Calculated properties

compound & symmetry & theory & result \\
\hline
Pt3Ni3Mg2 & Pmmm & DFT-PBEsol & longitudinal acoustic velocity (polycrystalline average) 4.756 km s⁻¹; S-wave velocity of the polycrystalline material 2.516 km s⁻¹; θ_D from the mean sound velocity 352.5 K \\
Ni5SnP & P4/mmm & DFT-r2SCAN & mean atomic volume 12.1 Å³/atom \\